| Formula | System | Functional | Remark | Result |
|---|---|---|---|---|
| amorphous InGaZnO4 | nearest metal to an H on metal at interstitial H (charge -1) | HSE06 on r²SCAN geometries | such values missed their lab check; a learned potential made the glass; some sites aren't minima in HSE06; some sites include a lasting rearrangement of the glass; most sites probably have a lower form | mean absolute ⁷¹Ga quadrupolar coupling constant C_Q over 17 sites where that atom is Ga 20.0 MHz; min abs(C_Q) of ⁷¹Ga for 17 sites with Ga as that atom 6.7 MHz; maximum absolute ⁷¹Ga quadrupolar coupling constant C_Q among 17 sites where that atom is Ga 37.7 MHz; SD (1σ) of absolute ⁷¹Ga C_Q values (17 Ga sites) 9.5 MHz; size of the quadrupole coupling C_Q of ⁷¹Ga (mean over the 8 sites where it's bonded to 3 O and 1 H) 20.1 MHz; size of the quadrupole coupling C_Q of ⁷¹Ga (mean over the 7 sites where it's bonded to 4 O and 1 H) 23.0 MHz |
| non-crystalline In–Ga–Zn oxide with [In]:[Ga]:[Zn] = 1:3:2 | nearest metal to an H on metal at an O vacancy holding one H (charge +1) | DFT (r2SCAN) | such values missed their lab check; a learned potential made the glass | mean absolute ⁷¹Ga quadrupolar coupling constant C_Q over 14 sites where that atom is Ga 18.1 MHz; min abs(C_Q) of ⁷¹Ga for 14 sites with Ga as that atom 7.9 MHz; maximum absolute ⁷¹Ga quadrupolar coupling constant C_Q among 14 sites where that atom is Ga 26.6 MHz; SD (1σ) of absolute ⁷¹Ga C_Q values (14 Ga sites) 5.2 MHz; size of the quadrupole coupling C_Q of ⁷¹Ga (mean over the 10 sites where it's bonded to 3 O and 1 H) 18.0 MHz; size of the quadrupole coupling C_Q of ⁷¹Ga (mean over the 4 sites where it's bonded to 4 O and 1 H) 18.3 MHz |
| amorphous In-Ga oxide (In:Ga = 1:5) | nearest metal to an H on metal at interstitial H (charge -1) | HSE06 on r²SCAN geometries | such values missed their lab check; a learned potential made the glass; some sites include a lasting rearrangement of the glass; most sites probably have a lower form | mean absolute ⁷¹Ga quadrupolar coupling constant C_Q over 8 sites where that atom is Ga 24.6 MHz; min abs(C_Q) of ⁷¹Ga for 8 sites with Ga as that atom 6.7 MHz; maximum absolute ⁷¹Ga quadrupolar coupling constant C_Q among 8 sites where that atom is Ga 35.1 MHz; SD (1σ) of absolute ⁷¹Ga C_Q values (8 Ga sites) 10.3 MHz |